the reaction Ru(CH3)Cp(CO)2(g) + 23/4 NH3(g) → Ru(s) + 23/4 HCN(g) + 2 CO(g) + 37/4 H2(g) + 1/4 CH4(g) by CCSD(T) with measured sublimation enthalpies -> Δ<sub>r</sub>H(298 K) 10.16 eV
reaction Ni(iPr-amd)2(g) + 3 Al(N(CH3)2)3(g) → NiAl3(s) + HiPr-amd(g) + CH3CHCH2(g) + 9 CH3NCH2(g) + CH3CCH(g) + CH3CN(g) + 9/2 H2(g) + NH3(g), HiPr-amd: N,N'-diisopropylacetamidine, iPr-amd: N,N'-diisopropylacetamidinate by ωB97M(2) with measured sublimation enthalpies and rev-vdW-DF2's formation energy of the solid (remark: the same calculation in ωB97M-V missed its lab check) -> Δ<sub>r</sub>H(298 K) 13.44 eV
deposition of TiSi₂(s) from TiI₄(g) and 4 SiH₃CH₃(g), releasing 2 SiI₂(g), 4 H₂(g) and 4 CH₄(g) by ωB97M(2) with measured sublimation enthalpies and rev-vdW-DF2's formation energy of the solid (remark: the same calculation in ωB97M-V missed its lab check) -> Δ<sub>r</sub>H(298 K) 1.63 eV
overall deposition reaction MoOCl<sub>4</sub>(g) + 2 Al(CH<sub>3</sub>)<sub>3</sub>(g) → Mo(s) + 2 Al(CH<sub>3</sub>)Cl<sub>2</sub>(g) + CO(g) + 3 CH<sub>4</sub>(g) by ωB97M-V with measured sublimation enthalpies (remark: this method missed its lab check) -> Δ<sub>r</sub>H(298 K) -5.85 eV
gas-to-solid reaction forming one WSi<sub>2</sub>(s) from W(C<sub>6</sub>H<sub>6</sub>)<sub>2</sub>(g) and 2 SiH<sub>3</sub>CH<sub>3</sub>(g), with 7 C<sub>2</sub>H<sub>2</sub>(g) and 5 H<sub>2</sub>(g) as by-products by CCSD(T) with measured sublimation enthalpies and rev-vdW-DF2's formation energy of the solid -> Δ<sub>r</sub>H(298 K) 12.32 eV
reaction Ni(tmeda)Cl2(g) → Ni(s) + tmeda(g) + Cl2(g), tmeda: tetramethylethylenediamine by ωB97M-V with measured sublimation enthalpies (remark: this method missed its lab check) -> Δ<sub>r</sub>H(298 K) 3.09 eV
the reaction 3 MoF5(g) + 6 SiH3CH3(g) → Mo3Si(s) + 5 SiF3CH3(g) + 9 H2(g) + CH3(g) by ωB97M-V with measured sublimation enthalpies and rev-vdW-DF2's formation energy of the solid (remark: this method missed its lab check) -> Δ<sub>r</sub>H(298 K) -22.58 eV
reaction W(CH3)6(g) + 3 chd(g) → W(s) + 3 C6H6(g) + 6 CH4(g), chd: 1,3-cyclohexadiene by ωB97M(2) with measured sublimation enthalpies (remark: the same calculation in ωB97M-V missed its lab check) -> Δ<sub>r</sub>H(298 K) -7.91 eV
the reaction Pt(CH2CHCH2)2(g) + O3(g) → Pt(s) + 2 CH2CCH2(g) + O2(g) + H2O(g) by CCSD(T) with measured sublimation enthalpies -> Δ<sub>r</sub>H(298 K) -2.47 eV
reaction Cu(acac)2(g) + SiH(CH3)3(g) → Cu(s) + Si(CH3)3(OC(CH3)(CHC(CH3)(O)))(g) + Hacac(g), Hacac: acetylacetone (enol), acac: acetylacetonate by ωB97M-V with measured sublimation enthalpies (remark: this method missed its lab check) -> Δ<sub>r</sub>H(298 K) -1.34 eV
net deposition reaction MoF<sub>5</sub> (g) + 13⁄2 Si<sub>2</sub>Cl<sub>6</sub> (g) -> MoSi<sub>2</sub> (s) + 39⁄4 SiCl<sub>4</sub> (g) + 5⁄4 SiF<sub>4</sub> (g) by ωB97M(2) with measured sublimation enthalpies and rev-vdW-DF2's formation energy of the solid (remark: the same calculation in ωB97M-V missed its lab check) -> Δ<sub>r</sub>H(298 K) -9.77 eV
the reaction 4/3 Al(C2H5)3(g) + NiCp(NO)(g) → NiAl(s) + 1/3 AlCp(g) + 2/3 CpH(g) + 4 C2H4(g) + 5/3 H2(g) + NO(g) by CCSD(T) with measured sublimation enthalpies and rev-vdW-DF2's formation energy of the solid -> Δ<sub>r</sub>H(298 K) 2.80 eV
the reaction Rh(EtCp)(cod)(g) + 9/2 CH3OH(g) → Rh(s) + 15/2 C2H4(g) + 9/2 HCHO(g), cod: 1,5-cyclooctadiene by ωB97M-V with measured sublimation enthalpies (remark: this method missed its lab check) -> Δ<sub>r</sub>H(298 K) 6.61 eV
reaction Ir(C2H4)2Cp(g) + 9/8 NH3(g) → Ir(s) + 7/8 CpH(g) + 7/4 C2H4(g) + 9/8 HCN(g) + 3/2 H2(g) by ωB97M-V with measured sublimation enthalpies (remark: this method missed its lab check) -> Δ<sub>r</sub>H(298 K) 1.98 eV
reaction 2 Ni(EtCp)2(g) + 3 [Al(CH3)2Cl]2(g) + 5/2 H2(g) → Ni2Al3(s) + 3 Al(CH3)Cl2(g) + 4 cyclo[C(CHCH3)CHCHCHCH](g) + 9 CH4(g) by ωB97M-V with measured sublimation enthalpies and rev-vdW-DF2's formation energy of the solid (remark: this method missed its lab check) -> Δ<sub>r</sub>H(298 K) -0.37 eV
reaction Co(acac)2(g) + 2 SiH3N(CH3)2(g) → CoSi2(s) + 2 HN(CH3)2(g) + 2 CH3CCH(g) + 2 HCHO(g) + 2 CO(g) + 3 H2(g), acac: acetylacetonate by ωB97M(2) with measured sublimation enthalpies and rev-vdW-DF2's formation energy of the solid (remark: the same calculation in ωB97M-V missed its lab check) -> Δ<sub>r</sub>H(298 K) 6.25 eV
reaction 3 Rh(Me-amd)(CO)2(g) + 2 Si2H6(g) → Rh3Si4(s) + 3 CH3NCCH2(g) + 3 HCN(g) + 6 CO(g) + 21/2 H2(g), Me-amd: N,N'-dimethylacetamidinate by ωB97M(2) with measured sublimation enthalpies and rev-vdW-DF2's formation energy of the solid (remark: the same calculation in ωB97M-V missed its lab check) -> Δ<sub>r</sub>H(298 K) 4.83 eV
reaction consuming 5 MoOCl<sub>4</sub>(g) and 32 SiHCl<sub>3</sub>(g) and releasing 29 SiCl<sub>4</sub>(g), 11 H<sub>2</sub>(g) and 5 H<sub>2</sub>O(g) per Mo<sub>5</sub>Si<sub>3</sub>(s) formed by ωB97M-V with measured sublimation enthalpies and rev-vdW-DF2's formation energy of the solid (remark: this method missed its lab check) -> Δ<sub>r</sub>H(298 K) -24.77 eV
the reaction Sc(Me-amd)3(g) + 13/2 Si2Cl6(g) → ScSi(s) + 12 SiCl2(g) + 3 C2H2(g) + 6 HCN(g) + 15 HCl(g), Me-amd: N,N'-dimethylacetamidinate by ωB97M(2) with measured sublimation enthalpies and rev-vdW-DF2's formation energy of the solid (remark: the same calculation in ωB97M-V missed its lab check) -> Δ<sub>r</sub>H(298 K) 46.83 eV
reaction Al(CH3CH(CH2)CH3)3(g) + Ru(EtCp)2(g) → RuAl(s) + 3 CH3C(CH2)CH3(g) + 14/3 CH3CCH(g) + 7/6 H2(g) by ωB97M(2) with measured sublimation enthalpies and rev-vdW-DF2's formation energy of the solid (remark: the same calculation in ωB97M-V missed its lab check) -> Δ<sub>r</sub>H(298 K) 9.27 eV